Simulation summary

1. orthorhombic ThO4C [Amm2]: DFT (r2SCAN) electronic part of the relative permittivity (εel) 3.86
2. triclinic Al2Be3Na2F14 [P-1]: DFT (r2SCAN) electronic part of the relative permittivity (εel) 1.69